Computed values

Crystal & Space group & System & Method & ⟨d$_{NN}$⟩ [Å] & Smallest first-neighbour distance of sulfur [Å] & Distance from S to its farthest first-shell neighbor [Å] \\
\hline
Ga2S2Te & I41md & +2.4% biaxial strain in the (001) plane, other dimensions held & GGA-PBEsol & 2.356 & 2.300 & 2.355 \\